First-principles data

| Compound | Space group | Case | Functional | Result | experimental value |
|---|---|---|---|---|---|
| Pd12Si7Sr2 | P-6 | - | r2SCAN meta-GGA | lightness in the CIE L*a*b* color space 78; a* coordinate in CIELAB color space 3; b* 6; CIELAB chroma 6 | - |
| Ti4Nb2In3C3 | C2/c | - | r2SCAN meta-GGA | cell volume per atom 15.3 Å³ per atom | - |
| B2IrN2NiY2 | P-4m2 | 193Ir nuclear gamma resonance (NGR) spectrum | r2SCAN meta-GGA | Ir Mössbauer isomer shift with respect to iridium metal 1.12 mm/s | - |
| Cu3Pt2Sr | P6/mmm | - | r2SCAN meta-GGA | Re εr at 633 nm wavelength -4.9; imaginary permittivity ε″ at 633 nm 14 | - |
| MnSiY2 | Amm2 | - | r2SCAN meta-GGA | Re εr at 633 nm wavelength 4.1; imaginary permittivity ε″ at 633 nm 18 | - |
| Na3PaS4 | P2/c | - | r2SCAN shifted to the HSE06 gap | optical absorption edge at 1 μm⁻¹ (direct transitions only) 3.02 eV; calculated offset of the absorption onset above the band gap 0.02 eV; optical absorption edge at 10 μm⁻¹ (direct transitions only) 3.17 eV; coefficient of direct absorption for 589 nm light 0.00 per μm; ideal PCE at 0.5 μm absorber thickness (direct transitions only) 4.2 % | - |
| C8H10O3 | P-1 | - | r2SCAN with spin–orbit coupling | valence-band spin splitting 0.00 meV; linear spin-splitting coefficient for holes 0.00 eV Å; spin splitting ΔCB 0.00 meV; spin-splitting parameter α of the conduction band 0.00 eV Å | - |
| CoCuHfSc | F-43m | - | r2SCAN meta-GGA | lightness in the CIE L*a*b* color space 75; a* coordinate in CIELAB color space 3; b* 12; CIELAB chroma 12 | - |
| Er2InNi2 | P4/mbm | - | r2SCAN meta-GGA | Re εr at 633 nm wavelength -3.8; imaginary permittivity ε″ at 633 nm 18 | - |
| NbTa3Te8 | R-3m | - | r2SCAN+rVV10 | magnitude of the Nb spin magnetic moment with spin-orbit coupling 0.34 μ_B | - |
| LaO6Sr2Ta | C2/m | - | r2SCAN meta-GGA | first-order pressure coefficient of the electronic gap 10.0 meV/GPa; calculated ∂Eg/∂(ln V) -1.32 eV; bulk modulus of elasticity 133 GPa | - |
| BaPd6Sn4 | P-6m2 | - | r2SCAN meta-GGA | calculated bandgap energy 0.00 eV | - |
| K3NpSe4 | P2/c | - | r2SCAN+rVV10 | average Bader charge of K 0.80 e; average Bader charge of Np 1.87 e; average Bader charge of Se -1.07 e | - |
| TiPd2In2 | Pmmn | - | r2SCAN meta-GGA | intensity reflection coefficient at 450 nm 51 %; intensity reflection coefficient at 550 nm 54 %; intensity reflection coefficient at 633 nm 57 %; intensity reflection coefficient at 650 nm 57 % | - |
| Se4TaV | C2/m | - | r2SCAN+rVV10 | V–Se nearest-neighbor distance 2.53 Å; Ta–Se nearest-neighbor distance 2.57 Å | - |
| Nd3O7Re | Cmcm | - | r2SCAN meta-GGA | bulk elastic modulus 145 GPa | - |
| Y4NiGa12 | Im-3m | - | r2SCAN meta-GGA | mean atoms-in-molecules (AIM) basin volume for Y 15.3 Å³; mean atoms-in-molecules (AIM) basin volume for Ni 15.3 Å³; mean atoms-in-molecules (AIM) basin volume for Ga 19.4 Å³ | - |
| GaInIr | P-62m | - | r2SCAN meta-GGA | Re εr at 633 nm wavelength -4.9; imaginary permittivity ε″ at 633 nm 20 | - |
| Cu2NiSnSe4 | C2 | - | r2SCAN meta-GGA | g(EF) 0.11 per eV per atom | - |
| chalcopyrite AgAlS2 | - | - | HSE06 hybrid DFT | calculated bandgap energy 3.16 eV | band gap = 3.13 eV (chalcopyrite) |
| As3Ba2Mg2 | C2/m | - | r2SCAN+rVV10 | average Bader charge of Ba 1.32 e; average Bader charge of Mg 1.57 e; average Bader charge of As -1.92 e | - |
| Ba2LaNbO6 | C2/m | - | r2SCAN meta-GGA | shear modulus 44.2 GPa; Young's modulus E 119 GPa; Poisson's coefficient ν 0.35; D_calc 6.18 g/cm^3; bulk modulus of elasticity 129 GPa; universal anisotropy 0.95 | - |
| FeKMo2O8 | C2/c | - | r2SCAN+U | Vzz(K) -1.40 ×10²¹ V/m²; EFG asymmetry parameter η at the K site 0.30; modulus of the potassium nuclear quadrupole coupling e²Qq/h 2.04 MHz; position of the highest-frequency peak in the potassium NQR spectrum 1.04 MHz; Vzz(Fe) 0.97 ×10²¹ V/m²; EFG asymmetry parameter η at the Fe site 0.70 | - |
| LaNi2P2 | I4/mmm | - | r2SCAN meta-GGA | Fermi-level DOS projected onto La 5d orbitals (per eV per La atom) 0.54; Fermi-level DOS projected onto La 4f orbitals (per eV per La atom) 0.13; Fermi-level DOS projected onto Ni 3d orbitals (per eV per Ni atom) 0.66; Fermi-level DOS projected onto P 3p orbitals (per eV per P atom) 0.42 | - |
| La3Pd4Si2 | C2/m | - | r2SCAN meta-GGA | imaginary part of the interband dielectric function at 3 eV 9.9; imaginary part of the interband dielectric function at 5 eV 7.6 | - |
| Ge2WF8 | P-1 | - | r2SCAN+U+rVV10 | TCW -1.6 K | - |
| Li3MnNi3O8 | P-1 | - | r2SCAN+U | cell volume per atom 9.0 Å³ per atom | - |
| As3La6SbSe2 | C2/m | - | r2SCAN+rVV10 | calculated bandgap energy 0.00 eV | - |
| Au3Sn2Y2 | R-3m | - | r2SCAN meta-GGA | average Bader charge of Y 1.74 e; average Bader charge of Au -1.17 e; average Bader charge of Sn 0.02 e | - |
| La3Ni4Sb4 | Immm | - | r2SCAN meta-GGA | imaginary part of the interband dielectric function at 0.5 eV 50; imaginary part of the interband dielectric function at 0.75 eV 30; imaginary part of the interband dielectric function at 1 eV 21; imaginary part of the interband dielectric function at 1.25 eV 23; imaginary part of the interband dielectric function at 1.5 eV 18; imaginary part of the interband dielectric function at 2 eV 12 | - |
| NiO8Rb6Si2 | P-1 | - | r2SCAN+U | electron m* at 3° relative to [1−10] 3.0 m_e; effective electron mass at 5° to the c direction 4.9 m_e | - |
| BaRhAsO6 | P312 | - | r2SCAN meta-GGA | largest sphere-integrated spin magnetic moment 0.87 μ_B | - |